First-principles data

compound, space group, case, method, remark, magnetic moment [μ_B/atom]
Pd5Ni, C2/m, -, DFT (r2SCAN), -, 0.47
CuMoO4-III, P-1, -, DFT (PBEsol), -, 0.00
GaNiPtMn, F-43m, P = 4 GPa, DFT (LDA), -, 0.98
IrUSi, Pnma, "biaxial ε∥ = +0.5%, (001) plane", EV93, -, 0.45
Pd9VTa2, P4/mmm, -, MVS, -, 0.27
InCrTe4, P2/m, -1.5% uniaxial strain parallel to [010], M06-SX, -, 0.00
UAs, P63/mmc, -, DFT (LDA), -, 1.32
IrBa3O6, C2/m, "biaxial ε∥ = +2.4%, (010) plane", DFT (r2SCAN), doubtful: two programs disagree under PBEsol, 0.30